Computed values

Ag3Cu5O4 (P2/m), neutral Cu vacancy (8-fold site), 24-atom cell, from the pure elements | PET-OMat-S (machine-learned potential) | formation enthalpy 0.64 eV
InGaS2 (P-6m2), neutral In vacancy, 32-atom cell, from the pure elements | DFT-LDA (remark: doubtful: it includes the strain energy of another functional's geometry) | formation enthalpy 2.84 eV